{"formula": "Gd3In5O12", "sg": "Ia-3d, #230", "xc": "DFT-r2SCAN", "gain of a spin spiral over the lowest collinear order [meV per magnetic atom]": 0.0, "angle from collinear of the spiral's nearest spins that turn [°]": 0.00, "twist of the spin spiral [° per nm]": 0}